Computed values

compound & functional & remark & specific resistance [fΩ m²] & mean electron reflection probability [%] & Landauer conductance per area [×10¹⁵ S/m²] \\
\hline
the Σ19 (116)[1-10] symmetric tilt grain boundary in bcc W & PBEsol + SOC + Landauer transport & the same calculation in r2SCAN missed its lab check & 1.42 & 53.6 & 0.3773 \\